| Compound | Space group | System | Theory | Computed Eg [eV] |
|---|---|---|---|---|
| Hg4CdMg2S7 | R3m | +1% biaxial strain in the (0001) plane | DSH | 1.41 |
| GaTiLaGe2 | I-4m2 | - | r²SCAN | 0.00 |
| Mg2Zn2SeTe3 | R3m | -1% uniaxial strain along [11-20] | GW (G₀W₀@r²SCAN) | 2.77 |
| Al2B4As3Sb3 | P3m1 | on the lattice of Ga2B4As3Sb3 | r²SCAN+SOC | 0.44 |